DFT results

crystal  case  functional  remark  result
otherwise H-terminated Si(001)-2×1 with −1.5% in-plane strain  reaction Cl* + H* → HCl(g) (recombinative desorption) with one atom from each of two neighbouring top atoms that aren't dimerised (SiH-Cl and SiH-H), surface supercell of 2.29 nm²  ωB97M-V//r2SCAN+rVV10 with a CCSD(T) cluster correction  r2SCAN+rVV10 missed its lab check on barriers; a lower path may exist  forward activation energy 2.33 eV; reverse activation energy from the adsorbed products 1.58 eV
α-cristobalite SiO2(101) with 4.9 NH2 per nm²  reaction N-H* + RuO4 → N-RuO3(OH)*, 1.63 nm² cell  optB88-vdW//r2SCAN+rVV10  r2SCAN+rVV10 missed its lab check on barriers; the slab has a lower form; the surface is metastable, as it has a lower form  energy barrier with respect to the adsorbed state 1.37 eV; transition-state energy relative to the separated reactants 0.87 eV